Relaxed structures from a DFT study of interstitial Ni at the Ga core of the 90° Shockley partial in GaP (F-43m)

They can include metastable forms and reference structures, such as a clean host or a free molecule. Learned potentials proposed many of the starting structures, and made any amorphous part.

The defect in the dipole's cell (Ga288NiP288, charge +1, net moment 1 μB), relaxed in r2SCAN:
577
Lattice="18.8726 -18.9398 0.0166 21.1277 18.9398 -0.0294 0 0 15.4207" pbc="T T T"
P 19.637 -16.176 0.013
Ga 21.84 -15.374 0.018
P 15.072 -13.013 0.013
P 21.747 -13.013 0.013
Ga 17.304 -12.221 0.014
Ga 23.941 -12.186 0.009
P 10.559 -9.859 0.022
P 17.277 -9.856 0.009
P 23.921 -9.838 0.005
Ga 19.508 -9.071 0.008
P 19.546 -6.706 0.005
P 26.159 -6.72 0.004
Ga 28.375 -5.964 0.023
Ga 8.267 -5.88 0.016
Ga 21.774 -5.916 0.004
P 21.899 -3.55 -0.001
P 28.439 -3.596 0.018
P 34.831 -3.647 -0.006
P 8.18 -3.512 0.015
Ga 3.652 -2.755 0.015
Ga 17.502 -2.758 -0.003
P 17.834 -0.407 -0.006
Ga 1.042 0.4 0.017
Ga 7.564 0.421 0.047
P 34.078 2.714 0.005
P 20.34 2.76 -0.005
P 13.812 2.892 -0.001
Ga 16.02 3.613 0
Ga 22.581 3.564 -0.006
Ga 36.304 3.564 -0.01
P 22.686 5.924 -0.001
P 29.432 5.865 0.035
P 16.077 5.954 0.008
Ga 11.678 6.722 -0.009
Ga 18.285 6.724 0
Ga 24.926 6.705 0.004
Ga 31.677 6.687 0.002
P 11.671 9.056 -0.002
P 18.298 9.076 0.005
P 24.958 9.072 0
Ga 13.88 9.816 0.031
Ga 20.508 9.869 -0.004
Ga 27.194 9.865 0.012
P 20.464 12.229 -0.008
P 27.167 12.237 -0.005
Ga 16.049 12.945 -0.004
Ga 22.679 13.02 -0.011
P 22.565 15.381 -0.021
Ga 18.121 16.15 -0.02
P 3.29 -0.401 0.071
Ga 13.419 0.57 0.12
Ga 29.416 3.475 0.09
P 13.851 12.161 0.072
Ga 30.658 -2.895 0.226
P 31.26 -0.601 0.751
Ga 10.974 0.588 1.514
P 33.326 -0.6 1.643
P 11.778 -3.453 1.805
P 16.32 -16.17 1.937
Ga 18.538 -15.369 1.942
P 18.427 -13.011 1.939
P 25.038 -12.975 1.923
Ga 13.914 -12.254 1.941
Ga 20.644 -12.223 1.939
P 13.911 -9.868 1.934
P 20.613 -9.863 1.934
P 27.216 -9.849 1.926
Ga 16.156 -9.071 1.938
Ga 22.826 -9.069 1.935
Ga 29.439 -9.136 1.936
P 29.431 -6.803 1.94
P 16.198 -6.697 1.938
P 22.858 -6.712 1.931
P 9.448 -6.636 1.94
Ga 18.446 -5.916 1.934
Ga 25.074 -5.939 1.929
Ga 11.712 -5.841 1.88
P 18.575 -3.55 1.935
P 25.169 -3.577 1.923
Ga 33.749 -2.922 1.935
Ga 20.823 -2.75 1.923
Ga 27.381 -2.824 1.938
Ga 14.116 -2.712 1.898
P 27.708 -0.464 1.868
P 14.563 -0.374 1.935
P 21.148 -0.397 1.903
Ga 16.795 0.404 1.921
Ga 23.413 0.406 1.857
Ga 37.748 0.411 1.895
P 4.069 2.765 1.926
P 17.041 2.762 1.927
P 23.7 2.759 1.911
P 10.526 2.875 1.891
Ga 32.837 3.434 1.933
Ga 25.98 3.523 1.919
Ga 6.234 3.62 1.906
Ga 19.262 3.557 1.925
Ga 12.721 3.665 1.918
P 32.793 5.838 1.921
P 19.363 5.918 1.928
P 26.056 5.897 1.926
P 12.763 5.992 1.934
Ga 14.981 6.716 1.938
Ga 21.583 6.717 1.927
Ga 8.36 6.757 1.896
P 21.615 9.08 1.926
P 28.334 9.065 1.94
Ga 17.189 9.844 1.934
Ga 23.841 9.874 1.926
P 17.148 12.197 1.933
P 23.812 12.24 1.92
Ga 19.345 13.001 1.921
Ga 26.04 13.045 1.925
P 19.231 15.361 1.908
Ga 21.423 16.168 1.905
P 21.1 18.529 1.907
Ga 9.439 -9.033 1.953
Ga 31.627 -6.056 2.043
P 4.824 -3.527 1.95
Ga 7.055 -2.684 1.979
Ga 4.438 0.41 1.982
Ga 28.311 6.674 1.966
P 14.985 9.058 1.953
P 6.732 -0.325 2.098
P 30.49 2.655 2.068
P 31.586 -3.718 2.175
Ga 29.859 0.365 2.379
P 11.348 -0.386 3.606
Ga 26.602 0.384 3.747
Ga 34.296 0.387 3.717
P 12.817 -6.642 3.838
P 21.895 -3.557 3.85
Ga 24.121 -2.769 3.847
Ga 10.739 -2.69 3.779
P 24.395 -0.411 3.819
P 36.591 -0.415 3.762
Ga 1.065 0.404 3.841
Ga 20.071 0.404 3.849
P 34.049 2.737 3.839
P 13.751 2.776 3.83
P 20.349 2.76 3.848
Ga 22.593 3.558 3.841
Ga 36.298 3.552 3.827
Ga 9.456 3.701 3.833
P 22.697 5.924 3.849
P 9.461 6.026 3.821
P 24.976 9.089 3.85
P 20.456 12.216 3.848
P 27.217 12.289 3.848
Ga 22.669 13.011 3.845
P 22.55 15.37 3.834
Ga 18.121 16.169 3.827
P 19.646 -16.175 3.867
Ga 21.85 -15.375 3.874
P 15.068 -13.025 3.864
P 21.743 -13.02 3.867
Ga 17.302 -12.229 3.864
Ga 23.945 -12.225 3.866
P 10.559 -9.868 3.875
P 17.279 -9.865 3.861
P 23.907 -9.875 3.862
Ga 19.509 -9.077 3.861
Ga 26.113 -9.108 3.859
Ga 12.795 -9.035 3.857
P 26.117 -6.77 3.86
P 19.55 -6.714 3.857
Ga 28.337 -6.089 3.867
Ga 15.082 -5.877 3.861
Ga 21.774 -5.918 3.856
Ga 8.334 -5.782 3.875
P 28.33 -3.769 3.853
P 34.838 -3.621 3.879
P 15.181 -3.502 3.866
P 8.348 -3.364 3.877
Ga 3.63 -2.764 3.867
Ga 17.474 -2.74 3.857
P 3.294 -0.405 3.864
P 17.803 -0.389 3.883
Ga 13.553 0.41 3.894
P 27.076 2.714 3.872
P 7.275 2.897 3.854
Ga 15.964 3.553 3.854
P 16.049 5.91 3.863
P 29.426 5.858 3.92
Ga 18.262 6.697 3.856
Ga 24.938 6.713 3.851
Ga 31.678 6.675 3.857
Ga 11.673 6.751 3.86
P 11.667 9.083 3.862
P 18.286 9.054 3.857
Ga 13.887 9.805 3.889
Ga 20.497 9.856 3.854
Ga 27.217 9.899 3.86
P 13.869 12.14 3.928
Ga 16.049 12.961 3.867
Ga 29.401 3.469 3.987
Ga 30.445 -2.923 4.105
Ga 7.72 0.591 4.098
P 29.878 -0.615 4.648
Ga 9.928 0.586 5.183
P 27.803 -0.607 5.514
P 33.418 -0.467 5.692
Ga 37.724 0.401 5.701
P 10.523 2.825 5.704
P 21.112 18.539 5.734
P 16.299 -16.178 5.787
Ga 18.524 -15.38 5.793
P 18.419 -13.02 5.795
P 25.036 -12.978 5.807
Ga 13.948 -12.218 5.792
Ga 20.638 -12.231 5.796
P 20.606 -9.87 5.792
P 27.218 -9.853 5.789
P 13.928 -9.845 5.78
Ga 16.169 -9.061 5.786
Ga 22.819 -9.079 5.788
Ga 29.435 -9.118 5.809
Ga 9.44 -9.036 5.802
P 29.43 -6.782 5.814
P 16.208 -6.694 5.777
P 22.846 -6.723 5.787
P 9.449 -6.639 5.8
Ga 25.062 -5.965 5.789
Ga 18.453 -5.914 5.781
Ga 11.708 -5.831 5.784
P 4.797 -3.556 5.786
P 18.582 -3.552 5.774
P 25.135 -3.611 5.784
P 11.763 -3.437 5.785
Ga 27.343 -2.915 5.764
Ga 20.829 -2.752 5.776
Ga 33.73 -2.832 5.791
Ga 7.013 -2.699 5.788
Ga 14.088 -2.685 5.818
P 21.147 -0.399 5.773
Ga 4.286 0.4 5.822
Ga 16.699 0.405 5.825
Ga 23.382 0.416 5.76
P 4.057 2.767 5.791
P 17.031 2.758 5.783
P 23.682 2.767 5.777
Ga 19.258 3.549 5.775
Ga 32.919 3.542 5.806
Ga 6.231 3.616 5.801
Ga 12.724 3.587 5.763
Ga 25.947 3.55 5.774
P 12.754 5.937 5.771
P 19.36 5.912 5.781
P 26.045 5.916 5.786
P 32.842 5.909 5.783
Ga 8.364 6.747 5.764
Ga 14.966 6.697 5.793
Ga 21.583 6.707 5.777
Ga 28.297 6.698 5.821
P 14.98 9.044 5.812
P 21.612 9.071 5.779
P 28.329 9.08 5.794
Ga 17.187 9.83 5.785
Ga 23.838 9.86 5.777
P 17.154 12.181 5.784
P 23.802 12.225 5.771
Ga 19.345 13.006 5.774
Ga 26.028 13.024 5.77
P 19.23 15.37 5.759
Ga 21.425 16.176 5.76
Ga 31.636 -6.045 5.868
P 6.476 -0.382 5.852
P 14.408 -0.333 5.93
P 30.685 2.702 5.928
P 31.604 -3.704 5.952
Ga 31.282 0.408 6.233
P 9.779 -0.388 7.366
Ga 10.398 -2.682 7.618
P 24.546 -0.407 7.627
Ga 26.852 0.388 7.582
Ga 34.532 0.372 7.573
Ga 9.49 3.63 7.642
P 19.635 -16.177 7.724
Ga 21.837 -15.376 7.728
P 15.072 -13.014 7.723
P 21.747 -13.014 7.725
Ga 17.304 -12.221 7.723
Ga 23.942 -12.189 7.721
P 10.559 -9.86 7.732
P 17.277 -9.856 7.718
P 23.92 -9.84 7.719
Ga 12.803 -9.057 7.711
Ga 19.507 -9.07 7.718
Ga 26.137 -9.075 7.719
P 12.845 -6.68 7.688
P 19.546 -6.706 7.714
P 26.159 -6.721 7.72
Ga 28.375 -5.964 7.735
Ga 8.262 -5.884 7.727
Ga 15.103 -5.904 7.709
Ga 21.774 -5.915 7.714
P 28.438 -3.596 7.729
P 34.831 -3.648 7.705
P 8.172 -3.523 7.723
P 15.231 -3.542 7.702
P 21.899 -3.549 7.707
Ga 3.65 -2.757 7.725
Ga 17.502 -2.757 7.706
Ga 24.129 -2.755 7.704
P 17.845 -0.408 7.701
P 36.736 -0.423 7.661
Ga 1.041 0.399 7.726
Ga 20.074 0.405 7.69
P 27.112 2.734 7.677
P 34.078 2.714 7.715
P 7.331 2.776 7.702
P 20.342 2.76 7.705
P 13.823 2.889 7.705
Ga 16.015 3.612 7.71
Ga 22.582 3.563 7.703
Ga 36.304 3.563 7.7
P 22.686 5.923 7.709
P 29.431 5.864 7.745
P 9.464 5.968 7.676
P 16.078 5.952 7.719
Ga 11.674 6.715 7.696
Ga 18.284 6.724 7.71
Ga 24.926 6.704 7.714
Ga 31.677 6.687 7.712
P 11.669 9.05 7.706
P 18.298 9.075 7.715
P 24.956 9.07 7.71
Ga 13.878 9.813 7.74
Ga 20.507 9.868 7.707
Ga 27.192 9.862 7.722
P 20.463 12.228 7.702
P 27.163 12.232 7.705
Ga 16.048 12.944 7.706
Ga 22.678 13.019 7.699
P 22.563 15.38 7.69
Ga 18.121 16.149 7.691
P 3.289 -0.403 7.775
Ga 7.583 0.394 7.757
Ga 29.416 3.475 7.8
P 13.851 12.158 7.782
Ga 30.658 -2.895 7.937
Ga 13.408 0.59 7.918
P 31.26 -0.602 8.462
Ga 11.181 0.569 8.955
P 33.326 -0.601 9.354
P 11.776 -3.441 9.494
P 10.571 2.807 9.533
P 16.32 -16.171 9.648
P 18.426 -13.011 9.649
P 25.042 -12.984 9.634
Ga 20.642 -12.223 9.649
P 13.91 -9.868 9.645
P 20.612 -9.862 9.644
P 27.222 -9.874 9.64
Ga 16.156 -9.072 9.647
Ga 22.825 -9.068 9.646
Ga 29.438 -9.141 9.644
P 29.43 -6.807 9.65
P 16.199 -6.7 9.647
P 22.857 -6.71 9.642
P 9.451 -6.634 9.649
Ga 18.446 -5.916 9.643
Ga 25.073 -5.937 9.642
Ga 11.712 -5.827 9.582
P 18.577 -3.551 9.643
P 25.167 -3.575 9.634
Ga 33.748 -2.923 9.645
Ga 27.38 -2.824 9.649
Ga 14.128 -2.699 9.607
Ga 20.825 -2.749 9.633
P 27.706 -0.463 9.578
P 21.158 -0.396 9.608
Ga 16.845 0.399 9.649
Ga 23.418 0.407 9.564
Ga 37.748 0.411 9.605
P 4.065 2.762 9.637
P 17.051 2.762 9.636
P 23.702 2.76 9.621
Ga 32.836 3.434 9.644
Ga 25.981 3.524 9.63
Ga 6.231 3.611 9.6
Ga 19.265 3.559 9.636
Ga 12.726 3.673 9.61
P 32.793 5.838 9.632
P 19.365 5.919 9.638
P 26.056 5.898 9.636
P 12.768 5.997 9.639
Ga 8.374 6.724 9.608
Ga 14.984 6.719 9.646
Ga 21.585 6.717 9.637
P 21.615 9.08 9.636
P 28.335 9.066 9.65
Ga 17.19 9.845 9.644
Ga 23.841 9.872 9.637
P 17.148 12.198 9.644
P 23.81 12.238 9.631
Ga 19.345 13.002 9.632
Ga 26.038 13.041 9.635
P 19.231 15.361 9.619
Ga 21.423 16.168 9.616
P 21.101 18.529 9.617
Ga 18.536 -15.369 9.652
Ga 13.913 -12.254 9.652
Ga 9.44 -9.031 9.664
P 4.819 -3.533 9.66
Ga 7.051 -2.698 9.689
P 14.646 -0.38 9.666
Ga 4.426 0.406 9.687
Ga 28.311 6.674 9.677
P 14.986 9.06 9.663
Ga 31.626 -6.058 9.752
P 6.713 -0.342 9.796
P 30.489 2.655 9.779
P 31.585 -3.72 9.885
Ga 29.858 0.365 10.089
P 11.348 -0.378 11.168
Ga 34.296 0.387 11.428
P 12.817 -6.636 11.543
Ga 10.755 -2.666 11.472
P 24.395 -0.408 11.531
P 36.591 -0.415 11.472
Ga 26.602 0.385 11.458
P 34.048 2.736 11.55
P 13.753 2.772 11.527
Ga 9.476 3.603 11.461
Ga 36.297 3.552 11.538
P 9.479 5.954 11.531
P 22.549 15.37 11.546
Ga 18.121 16.169 11.538
P 19.645 -16.175 11.578
Ga 21.848 -15.375 11.583
P 15.067 -13.025 11.575
P 21.742 -13.02 11.577
Ga 17.301 -12.229 11.575
Ga 23.944 -12.227 11.571
P 10.559 -9.867 11.585
P 17.278 -9.865 11.572
P 23.908 -9.876 11.571
Ga 19.507 -9.076 11.571
Ga 26.116 -9.115 11.565
Ga 12.794 -9.03 11.565
P 26.117 -6.775 11.569
P 19.548 -6.713 11.568
Ga 28.336 -6.091 11.576
Ga 15.085 -5.881 11.57
Ga 21.773 -5.917 11.567
Ga 8.336 -5.779 11.583
P 28.329 -3.77 11.563
P 21.895 -3.555 11.56
P 34.837 -3.622 11.589
P 15.189 -3.511 11.571
P 8.357 -3.362 11.584
Ga 3.63 -2.767 11.577
Ga 24.12 -2.766 11.557
Ga 17.481 -2.743 11.567
P 3.291 -0.407 11.576
P 17.855 -0.396 11.599
Ga 1.063 0.404 11.553
Ga 13.543 0.396 11.573
Ga 20.104 0.405 11.564
P 27.076 2.715 11.583
P 20.356 2.763 11.559
P 7.268 2.886 11.56
Ga 15.965 3.55 11.556
Ga 22.596 3.56 11.553
P 16.051 5.91 11.571
P 22.699 5.926 11.559
P 29.427 5.859 11.631
Ga 11.674 6.744 11.561
Ga 18.264 6.697 11.564
Ga 24.939 6.715 11.561
Ga 31.678 6.676 11.568
P 11.663 9.077 11.571
P 18.287 9.054 11.567
P 24.978 9.09 11.56
Ga 13.885 9.802 11.597
Ga 20.498 9.856 11.564
Ga 27.218 9.9 11.57
P 13.867 12.138 11.638
P 20.457 12.217 11.559
P 27.219 12.29 11.558
Ga 16.047 12.96 11.577
Ga 22.669 13.01 11.555
Ga 29.401 3.469 11.697
Ga 30.444 -2.924 11.815
Ga 7.641 0.58 11.796
P 29.877 -0.615 12.357
Ga 9.895 0.513 12.729
P 27.802 -0.607 13.225
P 33.418 -0.467 13.403
Ga 37.723 0.401 13.412
P 10.552 2.862 13.442
P 21.112 18.54 13.446
P 16.299 -16.178 13.497
Ga 18.524 -15.38 13.504
P 18.418 -13.019 13.505
P 25.038 -12.976 13.513
Ga 13.947 -12.216 13.502
Ga 20.637 -12.231 13.505
P 20.605 -9.87 13.502
P 27.222 -9.868 13.491
P 13.927 -9.843 13.49
Ga 16.168 -9.061 13.497
Ga 22.818 -9.078 13.496
Ga 29.435 -9.121 13.517
Ga 9.441 -9.033 13.512
P 29.43 -6.784 13.524
P 16.208 -6.695 13.489
P 22.846 -6.723 13.496
P 9.451 -6.635 13.508
Ga 25.062 -5.964 13.496
Ga 18.453 -5.915 13.494
Ga 11.71 -5.825 13.489
P 4.801 -3.555 13.497
P 18.584 -3.554 13.488
P 25.134 -3.611 13.493
P 11.769 -3.428 13.486
Ga 27.343 -2.915 13.474
Ga 20.831 -2.752 13.49
Ga 33.73 -2.832 13.501
Ga 7.022 -2.708 13.494
Ga 14.098 -2.695 13.518
P 21.157 -0.4 13.495
Ga 4.274 0.402 13.535
Ga 16.731 0.405 13.514
Ga 23.388 0.417 13.477
P 4.06 2.769 13.499
P 17.031 2.76 13.49
P 23.684 2.769 13.489
Ga 32.919 3.542 13.516
Ga 6.232 3.623 13.509
Ga 12.764 3.63 13.454
Ga 19.259 3.551 13.484
Ga 25.948 3.552 13.485
P 19.361 5.914 13.491
P 26.046 5.917 13.496
P 32.842 5.909 13.493
P 12.766 5.968 13.481
Ga 8.372 6.727 13.459
Ga 14.981 6.711 13.5
Ga 21.584 6.709 13.487
Ga 28.298 6.699 13.532
P 14.985 9.053 13.522
P 21.613 9.072 13.489
P 28.331 9.082 13.505
Ga 17.192 9.835 13.495
Ga 23.839 9.861 13.488
P 17.156 12.185 13.494
P 23.804 12.226 13.481
Ga 19.347 13.008 13.484
Ga 26.03 13.025 13.48
P 19.231 15.371 13.47
Ga 21.426 16.177 13.471
Ga 31.635 -6.047 13.578
P 6.466 -0.389 13.577
P 14.45 -0.346 13.591
P 30.685 2.702 13.638
P 31.603 -3.705 13.662
Ga 31.282 0.408 13.943
Ni 11.274 1.122 14.643
P 9.773 -0.428 15.115
Ga 10.429 -2.711 15.35
P 24.548 -0.408 15.342
Ga 26.853 0.388 15.294
Ga 34.532 0.373 15.283
Ga 12.803 -9.055 15.421
Ga 26.137 -9.074 15.417
P 12.843 -6.676 15.398
Ga 15.103 -5.905 15.42
P 15.23 -3.542 15.414
Ga 24.129 -2.756 15.415
P 36.736 -0.422 15.371
Ga 20.069 0.406 15.405
P 27.113 2.734 15.388
P 7.331 2.791 15.413
Ga 9.48 3.662 15.379
P 9.461 5.993 15.394
